Simulation summary

1. 4H-SiC (P63mc), Fe on Si's site, 4H polytype, hexagonal (h) Si site, charge +2, 2 unpaired electrons: DFT (PBEsol) (remark: from a small supercell, whose images affect the defect strongly) distance from Fe to C (the nearest C) 1.85 Å, distance from Fe to C (the 2nd to 4th nearest C) 1.86 Å